SevenNet-l3i5 (machine-learned potential) run on monoclinic TaScLiS4 (space group P2/m) (remark: without LO-TO splitting) finished: highest zone-center phonon frequency = 344 cm⁻¹